Within r2SCAN0, Au4Sn2Se3STe2 (space group P1, no. 1) (cell parameters taken from Ag4Sn2Se3STe2) is found to have a calculated band gap Eg of 2.39 eV.

Within MS-PBEl, BaSiF6 (space group Fm-3m) is found to have a calculated band gap Eg of 7.65 eV.

Within WC, MgLuNi2P2 (space group P-3m1, no. 164) (cell parameters taken from MgLaNi2P2) is found to have a calculated band gap Eg of 0.00 eV.

HfZr3Pt8 (space group Immm) was studied in rVV10, where its calculated band gap Eg equals 0.00 eV.